First-principles data

aqueous [PtCl(OH)4(H2O)]⁻, octahedral, singlet; B3LYP-D4/C-PCM with no outer waters; length of the Pt–Cl bond 2.372 angstrom; shortest bond distance r(Pt–OH) 1.968 angstrom; longest Pt–O(hydroxide) bond length 2.021 angstrom; Pt–O(H2O) bond length 2.116 angstrom